Li5Yb2Bi2As [I4mm] was studied in r2SCAN+rVV10, where its tensile modulus equals 72 GPa. Within r2SCAN meta-GGA, Ti2VB6 [P6/mmm] is found to have a tensile modulus of 592 GPa. Within r2SCAN+rVV10, K7Si3C32F21 [P1] is found to have a tensile modulus of 99 GPa. V2CrB6 [P6/mmm] was studied in r2SCAN meta-GGA, where its tensile modulus equals 549 GPa. Within r2SCAN meta-GGA, rock-salt gadolinium(III) nitride is found to have a tensile modulus of 276 GPa. PbZr5Te3Se [P3m1] was studied in r2SCAN meta-GGA, where its tensile modulus equals 134 GPa. lithium borofluoride [I-4] was studied in r2SCAN meta-GGA, where its tensile modulus equals 7 GPa. Within r2SCAN meta-GGA, V2WRh9 [R-3m] is found to have a tensile modulus of 388 GPa.